DFT results

| Compound | Symmetry | System | Method | Remark | Result |
|---|---|---|---|---|---|
| melt-quenched amorphous InGaZnO₄ (quench rate 3 K/ps) | - | Zn atom (neighbours O at 1.93, 1.99, 2.02 and 2.03 Å; nearest metal Zn at 3.03 Å; 2.16 Å from the defect) at an O vacancy (charge +2; the missing O was bonded to 2 Ga and 2 Zn; nearest metals Ga at 2.1 Å, Zn at 2.2 Å, Zn at 2.3 Å, Ga at 2.3 Å and In at 3.4 Å) | r2SCAN ΔSCF | not checked against measurements; a learned potential made the glass; without the cell's charged background, about 0.2 eV higher per unit of positive charge | core-level Zn 2p binding-energy shift (relative to its element's mean in the defect-free film) 0.27 eV |
| amorphous oxide with a metal composition of In:Ga:Zn = 2:1:1 | - | Zn atom (with a share of the trapped electrons; neighbours O at 1.88 and 2.03 Å; H at 1.76 Å; nearest metal In at 2.68 Å; 1.47 Å from the defect) at an O vacancy holding one H (charge -1; as H on metal; the missing O was bonded to 2 In and 2 Zn; nearest metals Zn at 1.5 Å, In at 2.1 Å, In at 2.2 Å, Zn at 2.4 Å and In at 3.4 Å) | HSE06 ΔSCF on r2SCAN geometries | not checked against measurements; a learned potential made the glass; it may ionize in a larger cell; metals trap two of the electrons, and in HSE06 such forms are almost never as stable as charge +1; without the cell's charged background, about 0.2 eV higher per unit of positive charge | core-level Zn 2p binding-energy shift (relative to its element's mean in the defect-free film) 0.20 eV |
| amorphous In-Ga-Zn oxide (In:Ga:Zn = 3:1:2) | - | Zn atom (neighbours O at 1.85, 1.89 and 1.96 Å; nearest metal Zn at 2.98 Å; 2.19 Å from the defect) at an O vacancy (charge +2; the missing O was bonded to 1 In and 2 Zn; nearest metals Zn at 2.2 Å, In at 2.6 Å, Zn at 2.9 Å, Zn at 3.2 Å and In at 3.2 Å) | r2SCAN ΔSCF | not checked against measurements; a learned potential made the glass; without the cell's charged background, about 0.2 eV higher per unit of positive charge | core-level Zn 2p binding-energy shift (relative to its element's mean in the defect-free film) 0.79 eV |
| amorphous GaZnO_x (Ga/Zn = 1/2) | - | Zn atom (neighbours O at 1.95, 2.02, 2.05 and 2.05 Å; nearest metal Zn at 2.77 Å), defect-free, quenched sample 1 | HSE06 ΔSCF on r2SCAN geometries | not checked against measurements; a learned potential made the glass | core-level Zn 2p binding-energy shift (relative to its element's mean in the defect-free film) 0.16 eV |
| amorphous InZnO_x (In/Zn = 1/3) | - | metal with a share of the trapped electrons at interstitial H (charge -1; with two electrons trapped on metals) | HSE06 ΔSCF on r2SCAN geometries | not checked against measurements; a learned potential made the glass; without the cell's charged background, about 0.2 eV higher per unit of positive charge; most sites may ionize in a larger cell; some sites include a lasting rearrangement of the glass; most sites are probably less stable than at charge +1 | core-level Zn 2p binding-energy shift (relative to its element's mean in the defect-free film, lowest of 9 sites where that is Zn) -0.80 eV; core-level Zn 2p binding-energy shift (relative to its element's mean in the defect-free film, highest of 9 sites where that is Zn) 0.07 eV |
| amorphous InZnO_x (In/Zn = 1/1) | - | metal atom (of those within 4 Å) whose 1s level changes most at interstitial H (charge +1) | HSE06 ΔSCF on r2SCAN geometries | not checked against measurements; a learned potential made the glass; without the cell's charged background, about 0.2 eV higher per unit of positive charge; some sites aren't minima in HSE06; some sites include a lasting rearrangement of the glass | core-level Zn 2p binding-energy shift (relative to its element's mean in the defect-free film, mean over 7 sites where that is Zn) 0.17 eV; core-level Zn 2p binding-energy shift (relative to its element's mean in the defect-free film, lowest of 7 sites where that is Zn) -0.22 eV; core-level Zn 2p binding-energy shift (relative to its element's mean in the defect-free film, highest of 7 sites where that is Zn) 0.56 eV |
| wurtzite zinc monoxide | P6₃mc | zinc self-interstitial adjacent to sulfur incorporated on the oxygen sublattice, charge +2, atom: Zn with 5 O at 2.01 to 2.51 Å, 1 S at 2.40 Å and 6 Zn at 2.46 to 2.69 Å, part of the defect | PBEsol ΔSCF on r2SCAN geometries | such values missed their lab check, which had only other elements | core-level Zn 2p binding-energy shift (relative to the perfect crystal) 2.04 eV |
| amorphous oxide with a metal composition of In:Ga:Zn = 1:1:2 | - | Zn atom (neighbours O at 1.92, 1.97, 1.98 and 2.06 Å; nearest metal Zn at 2.86 Å), defect-free, quenched sample 3 | LAK ΔSCF on r2SCAN geometries | not checked against measurements; a learned potential made the glass | core-level Zn 2p binding-energy shift (relative to its element's mean in the defect-free film) -0.28 eV |